Computed values

When one Ne atom in HfO2 in non-crystalline form (at one supercell's bottleneck, ringed by 4 Hf and 4 O atoms and centred 1.47 Å from the nearest atom of the empty host, with a closest Ne–O contact of 2.12 Å) is calculated with PBE0-D3(BJ) on r2SCAN+rVV10 geometries (remark: not checked against measurements; a learned potential made the glass; bonds of the glass change), the bottleneck energy of the easiest permeation path through the glass, relative to the permeant in vacuum is 3.13 eV and the migration energy Em (deepest site to the peak of the lowest-barrier path across the glass) is 2.93 eV.